A vacant silicon site (Va_Si) in 3C-CSi (lowest-energy configuration for each charge state) was studied in r2SCAN meta-GGA (remark: the same atoms are lower as another defect; not checked against measurements), where its V_rel (q = +1, EF = VBM) equals 3.3 Å3, its defect relaxation volume in charge state +1 at EF = E_CBM equals 2.8 Å3, its lower bound over defect orientations of the formation energy change per unit tensile biaxial strain in the (001) plane, charge +1, Fermi level at VBM equals -72 meV/%, its (dE_f/dε_∥)_max over orientations, (001) biaxial strain, tension positive, q = +1, EF = E_VBM equals -58 meV/%, its lowest slope of formation energy vs. tensile strain among defect orientations, uniaxial stress along [110], charge +1, Fermi level at the valence band maximum equals -65 meV/% and its strain coefficient of the formation energy (tension positive) for uniaxial loading along [110] with free lateral relaxation, most positive over orientations, charge +1, Fermi level at EV equals -12 meV/%.
Within r2SCAN meta-GGA, Pd on Al's site in RuAl in Pm-3m is found to have a relaxation volume in a 216-site supercell of 2.7 Å3, a minimum interatomic distance between the defect atom and Ru of 2.61 Å and a Bader charge of the Pd defect atom of -0.32 e.
A silicon vacancy (Va_Si) in Si (lowest-energy configuration for each charge state) was studied in HSE06 hybrid DFT (remark: the spin is unsure), where its V_rel (q = -1, EF = VBM) equals -22.2 Å3, its defect relaxation volume in charge state -1 at EF = E_CBM equals -19.4 Å3, its lower bound over defect orientations of the formation energy change per unit tensile biaxial strain in the (001) plane, charge -1, Fermi level at VBM equals 87 meV/%, its (dE_f/dε_∥)_max over orientations, (001) biaxial strain, tension positive, q = -1, EF = E_VBM equals 339 meV/%, its lowest slope of formation energy vs. tensile strain among defect orientations, uniaxial stress along [110], charge -1, Fermi level at the valence band maximum equals 41 meV/% and its strain coefficient of the formation energy (tension positive) for uniaxial loading along [110] with free lateral relaxation, most positive over orientations, charge -1, Fermi level at EV equals 238 meV/%.
A vacancy–tin defect pair (Va_In–Sn_In) in bixbyite In2O3 in Ia-3 (at the lowest point of the migration energy curve) was studied in HSE06 hybrid DFT (remark: a rival form or path lies close; not checked against measurements), where its V_rel (q = -2, EF = VBM) equals 4.0 Å3 and its defect relaxation volume in charge state -2 at EF = E_CBM equals -7.9 Å3.
Within r2SCAN meta-GGA, a vacancy–hafnium defect pair (Va_In–Hf_In) in GaInO4Zn in P2/m (cation-ordered supercell, global-minimum configuration found per charge state) (remark: not checked against measurements) is found to have a V_rel (q = -2, EF = VBM) of -1.8 Å3, a defect relaxation volume in charge state -2 at EF = E_CBM of -8.1 Å3, a sensitivity of the defect formation energy to biaxial tensile strain in the (001) plane, charge state -2, electron chemical potential at the VBM of 11 meV/% and a formation energy strain slope, uniaxial tension ∥ [100], q = -2, EF − E_VBM = 0 of 12 meV/%.
Within DD-r2SCAN, a vacant oxygen site (Va_O) in monoclinic HfO2 (lowest-energy configuration for each charge state) (remark: not checked against measurements) is found to have a relaxation volume ΔV_rel of the 0 charge state of -1.4 Å3, a strain derivative of the formation energy in charge state 0 under tensile biaxial strain in the (001) plane of 4 meV/% and a strain coefficient of the formation energy for uniaxial stress along [100], tension positive, charge state q = 0 of 3 meV/%.
Within DD-r2SCAN, a vacancy–carbon defect pair (Va_O–C_O) in monoclinic Ga2O3 (lowest-energy configuration for each charge state) (remark: not checked against measurements) is found to have a V_rel (q = -2, EF = VBM) of 8.6 Å3, a defect relaxation volume in charge state -2 at EF = E_CBM of -5.7 Å3, a sensitivity of the defect formation energy to biaxial tensile strain in the (001) plane, charge state -2, electron chemical potential at the VBM of -133 meV/% and a formation energy strain slope, uniaxial tension ∥ [100], q = -2, EF − E_VBM = 0 of -110 meV/%.
Within RPBE, Ge on Mo's site next to a vacancy of Mo in Mo in Im-3m (in the lowest form on its migration path) (remark: the same calculation in PBEsol missed its lab check) is found to have a relaxation volume ΔV_rel of -6.9 Å3.
A fluorine–fluorine defect pair (F_i–F_O) in monoclinic O2Zr (lowest-energy configuration for each charge state) was studied in r2SCAN meta-GGA (remark: not checked against measurements), where its V_rel (q = -1, EF = VBM) equals 2.9 Å3 and its defect relaxation volume in charge state -1 at EF = E_CBM equals 2.8 Å3.
Oxygen in an interstitial position (O_i) in AlN (at the lowest point of the migration energy curve) was studied in r2SCAN meta-GGA (remark: not checked against measurements), where its relaxation volume ΔV_rel of the 0 charge state equals 9.4 Å3.
Sr on Ga's site in wurtzite GaN in P63mc (in its lowest form at each charge) was studied in HSE06 hybrid DFT (remark: not checked against measurements), where its V_rel (q = +1, EF = VBM) equals 16.3 Å3, its defect relaxation volume in charge state +1 at EF = E_CBM equals 22.4 Å3, its sensitivity of the defect formation energy to biaxial tensile strain in the (001) plane, charge state +1, electron chemical potential at the VBM equals -352 meV/%, its lowest slope of formation energy vs. tensile strain among defect orientations, uniaxial stress along [100], charge +1, Fermi level at the valence band maximum equals -120 meV/% and its strain coefficient of the formation energy (tension positive) for uniaxial loading along [100] with free lateral relaxation, most positive over orientations, charge +1, Fermi level at EV equals -119 meV/%.
N on O's site in rhombohedral LaAlO3 in R-3c (in its lowest form at each charge) was studied in DD-r2SCAN (remark: rough, as the host's stress is far from linear; not checked against measurements), where its relaxation volume ΔV_rel of the 0 charge state equals 2.5 Å3.